First-principles data

Hg2Cd2ZnTe5 in I-4m2 / HSE / calculated least direct gap: 0.88 eV
Cd2Si3Se6S2 in P2 / HSE / calculated least direct gap: 3.12 eV